DFT results

We ran DFT (PBE) on Ru<sub>2</sub>GeSi [P2<sub>1</sub>] and found that its lattice parameter a is 4.807 angstrom, its unit-cell parameter b is 4.816 angstrom, its c-axis lattice parameter is 4.825 angstrom, its ρ<sub>calc</sub> is 9.005 g/cm³, its mean nearest-neighbour (NN) spacing is 2.427 angstrom and its conventional-cell β is 91.05 deg.